Computed values

InGaBAs$_{3}$ (Imm2, no. 44), cadmium atom occupying an indium lattice site (CdIn), 1 of 5 replaced
functional: DFT (PBEsol)
energy of substitution: 0.3 eV

Pb$_{2}$CdSn$_{3}$S$_{6}$ (P$\bar{1}$, no. 2), indium atom occupying a cadmium lattice site (InCd), 1 of 4 replaced
functional: DFT-LDA
remark: doubtful: it includes the strain energy of another functional's geometry
energy of substitution: 0.0 eV

Mo$_{5}$Sb$_{4}$ (I4/m, no. 87), silicon atom occupying an antimony lattice site (SiSb), 1 of 12 replaced
functional: r2SCAN meta-GGA
energy of substitution: -0.5 eV

FePd2O6, Pt substituting for Pd in a sheet, 1 in 8
functional: r2SCAN+rVV10
remark: doubtful: the cells may be in different spin or electronic states, so their differences needn't come from the stated change
energy of substitution: -0.9 eV

V$_{6}$RhCo (Pm$\bar{3}$, no. 200), nickel atom occupying a cobalt lattice site ($\mathrm{Ni_{Co}}$), 1 of 4 replaced
functional: r2SCAN+rVV10
energy of substitution: 0.0 eV

MgTi$_{3}$N (R$\bar{3}$m, no. 166), hafnium atom occupying a titanium lattice site (HfTi), 1 of 21 replaced
functional: r2SCAN+SOC
remark: doubtful: it includes the strain energy of another functional's geometry
energy of substitution: 0.3 eV

ScSbNi2O6 (R3), Ge substituting for Ni (site 2 of 2), 1 in 8
functional: r2SCAN meta-GGA
energy of substitution: 1.8 eV

Ra$_{2}$IrNiO$_{6}$ (Fm$\bar{3}$m, no. 225), copper atom occupying a nickel lattice site (CuNi), 1 of 4 replaced
functional: DFT (PBEsol)
remark: doubtful: the cell's symmetry or starting geometry may have kept it from a lower structure
energy of substitution: 0.4 eV

TiPdNi$_{2}$Ge$_{2}$ (P4mm, no. 99), zinc atom occupying a germanium lattice site (ZnGe) (next to 4 Ni, 4 Pd and 1 Ti), 1 of 8 replaced
functional: DFT-LDA
remark: doubtful: it includes the strain energy of another functional's geometry
energy of substitution: 0.7 eV

MoPtNi$_{4}$ (F$\bar{4}$3m, no. 216), zinc atom occupying a nickel lattice site (ZnNi), 1 of 16 replaced
functional: PET-OMat-S (machine-learned potential)
energy of substitution: -0.1 eV

CaTi$_{2}$O$_{4}$ (Cmcm, no. 63), iron atom occupying a titanium lattice site (FeTi), 1 of 12 replaced
functional: DFT (PBEsol)
energy of substitution: 3.6 eV

tetragonal strontium hafnate, lutetium atom occupying a strontium lattice site (LuSr), 1 of 6 replaced
functional: DFT (PBEsol)
remark: doubtful: the cell's symmetry or starting geometry may have kept it from a lower structure
energy of substitution: 2.3 eV

anticotunnite magnesium silicide, cadmium atom occupying a magnesium lattice site (CdMg) (13-fold site), 1 of 32 replaced
functional: PET-MAD-S 1.6 (machine-learned potential)
energy of substitution: 0.7 eV

Sc$_{2}$CoAl$_{8}$ (P4/mmm, no. 123), niobium atom occupying a scandium lattice site (NbSc), 1 of 8 replaced
functional: optB88-vdW
remark: doubtful: it includes the strain energy of another functional's geometry
energy of substitution: 0.8 eV

MoPd12Sn3 (P4/mmm), Pb substituting for Sn (site 1 of 2), 1 in 6
functional: DFT-LDA
remark: doubtful: it includes the strain energy of another functional's geometry
energy of substitution: 1.0 eV

Ti$_{2}$MoC$_{3}$ (Pnma, no. 62), tantalum atom occupying a titanium lattice site (TaTi) (site 1 of 2), 1 of 16 replaced
functional: PET-OMAD-S (machine-learned potential)
energy of substitution: 0.6 eV